DFT results

| Crystal | Symmetry | System | Method | Calculated direct gap E_g,dir [eV] |
|---|---|---|---|---|
| Hf3TiO8 | Immm | (010) surface, 10.0 Å film | HSEsol | 3.799 |
| GaBa₃N₃ | - | (0001)-oriented slab, ca. 8 Å thick, in the ordered crystal's own setting | HSE | 1.529 |